| crystal | space group | theory | shear modulus [GPa] | Young's modulus [GPa] |
|---|---|---|---|---|
| Sc7B8O3 | P-6m2 | r²SCAN | 160 | 375 |
| RbCuTeS3 | P2_13 | r²SCAN+rVV10 | 6.2 | 16.2 |